When H interstitial in an amorphous In-Ga mixed oxide (In:Ga = 1:5 by moles of metal) (structure 2, 180 atoms per cell) is calculated with HSE06 + transition-state theory with r2SCAN prefactors (remark: a learned potential made the glass; the activation energy is too high, to judge by measurements), the log10 of the diffusivity's Arrhenius prefactor in cm²/s (charge +1, 100 to 400 °C) is -1.7.